Simulation summary

Compound & Symmetry & Case & Theory & Remark & Result \\
\hline
FeCo2 & P-6m2 & - & EAM (force field) & - & volume 11.2 Å³/atom \\
Y4Pt4SnGe3 & P-43m & - & MACE-MPA-0 (machine-learned potential) & - & highest zone-centre vibration of the computed cell 173.2 cm⁻¹ \\
Al$_{2}$YGe$_{2}$ & P-3m1, No. 164 & Sb$_\text{Ge}$, 1 in 12 & revTPSS & doubtful: it includes the strain energy of another functional's geometry & substitution energy 0.76 eV \\
2H-WSSe & P63mc & sheet, 4 layers & PBE+D3(BJ) & doubtful & work function 3.28 eV \\
MnS$_{2}$ & Pa-3, No. 205 & (001) facet, 10.9 Å film & PBEsol & - & mean distance to the nearest neighbour 2.225 Å; distance between the film's outermost nuclei 9.741 Å; shortest distance between two atoms 2.215 Å \\
beta-Y$_{2}$Si$_{2}$O$_{7}$ & C2/m, No. 12 & (110) facet, 16.1 Å film & PBEsol & - & surface energy 1.04 J/m2 \\
Al$_{9}$AuPd$_{5}$ & C2/m, No. 12 & close pair & r2SCAN & - & shortest distance between the two Au atoms 3.028 Å \\
Si$_{7}$Ge & Cm, No. 8 & Ga$_\text{Ge}$, 1 in 4 & PBE & doubtful: it includes the strain energy of another functional's geometry & substitution energy 0.43 eV \\